Computed values

compound & case & functional & remark & energy of the transition state less that on the clean surface, both relative to the gas [eV] \\
\hline
reaction Ru(cymene)(tmm)* + O* → Ru(cyclo[C(C(CH3)2)CHCHC(CH3)CHCH])(tmm)* + OH* on Ru(0001) precovered with 7.5 O per nm² & 1.59 nm² cell, cymene: p-cymene, tmm: trimethylenemethane & RPBE//rev-vdW-DF2 & the clean surface's cell may differ in width; the clean surface's value is doubtful & -0.76 \\
the reaction SiCl4* → SiCl3* + Cl* on Si-terminated Mo3Si(110) precovered with 5.9 Si per nm² & 1.35 nm² cell & RPBE//rev-vdW-DF2 & the clean surface's value is doubtful; it binds differently on the clean surface & 0.72 \\
reaction Mo(CO)6* + O* → Mo(CO)5* + CO2* on Mo(321) precovered with 10.8 O per nm² & surface cell area 1.67 nm² & rev-vdW-DF2 & this method missed its lab check on clean surfaces' barriers; the barrier may be too high, as the path starts above the reactants' lowest state; it binds differently on the clean surface; the clean surface's cell may differ in width & 6.82 \\
reaction AlI* → Al* + I* on Al-terminated Al3Ta(110) precovered with 17.2 Al per nm² & surface cell area 1.4 nm² & rev-vdW-DF2 & this method missed its lab check on clean surfaces' barriers; the surface itself rearranges; the clean surface's value is doubtful & 0.22 \\
reaction Rh(C2H4)2(acac)* → Rh(CH3C(O)CHC(CH2)O)(C2H4)2* + H* on Rh(211) precovered with 4.5 Si per nm² & 1.78 nm² cell, acac: acetylacetonate & optB88-vdW//rev-vdW-DF2 & the same calculation in rev-vdW-DF2 missed its lab check on clean surfaces' barriers; it binds differently on the clean surface & 0.16 \\
reaction IrCl3* + Si* → IrCl2* + SiCl* on Ir(111) precovered with 7.8 Si per nm² & surface cell area 1.03 nm² & rev-vdW-DF2 & this method missed its lab check on clean surfaces' barriers; only an estimate, as no saddle converged; the clean surface's value is doubtful; the top lies below the separated reactants or products & 0.33 \\
SiH3Cl* → SiH2Cl* + H* on the Si-terminated CoSi2(111) surface with 3.6 CO/nm² preadsorbed & surface cell area 1.12 nm² & r2SCAN+rVV10//rev-vdW-DF2 & the same calculation in rev-vdW-DF2 missed its lab check on clean surfaces' barriers; DFT didn't follow the whole path; the clean surface's value is doubtful; it binds differently on the clean surface & 0.46 \\
reaction Co(Me-amd)2* → Co(CH3NC(CH3)NCH2)(Me-amd)* + H* on Co/Si-terminated CoSi(100) precovered with 5.1 CH3 per nm² & 1.56 nm² cell, Me-amd: N,N'-dimethylacetamidinate & RPBE//rev-vdW-DF2 & the clean surface was searched harder than the layer; it binds differently on the clean surface & 3.18 \\